Computed values

Calculations on HfSbSiSe6 (C2/m, no. 12) with HSE06+D3 yield an average volume per atom of 25 A^3/atom. Calculations on ScCd2Sn (P4/mmm, no. 123) with r²SCAN+rVV10 yield a mass density of 7.55 g/cc, a signed distance to the hull of all other phases (positive above) of -17 meV atom⁻¹, an E_coh of 2.97 eV per atom and a density of states at the Fermi level of 0.31 per eV per atom. With DFT (r2SCAN), we obtain for Fe4CoPt3 (P4/mmm, no. 123) a net magnetic moment μ of 1.9 Bohr magnetons per atom. Calculations on Re2RuZn2P3 (Pm, no. 6) with r²SCAN+rVV10 yield a mass density of 10.13 g/cc, a signed distance to the hull of all other phases (positive above) of 91 meV atom⁻¹, an E_coh of 4.90 eV per atom and a density of states at the Fermi level of 0.25 per eV per atom.